First-principles data

rock-salt lanthanum monoarsenide [No. 225], uniaxial strain ∥ [111]: +1%
functional: DFT (PBE)
lowest optical phonon at the zone centre (negative if imaginary): 119.0 cm⁻¹

W2Ta [No. 69]
functional: PET-MAD-S 1.6 (machine-learned potential)
lowest optical phonon at the zone centre (negative if imaginary): 104.2 cm⁻¹

PbSO4 [Pmn21]
functional: r2SCAN+rVV10
lowest optical phonon at the zone centre (negative if imaginary): 28.90 cm⁻¹

KMgH3 [Pm-3m], +1.5% biaxial strain in the (001) plane, other dimensions held
functional: PBE+D3
lowest optical phonon at the zone centre (negative if imaginary): 176.8 cm⁻¹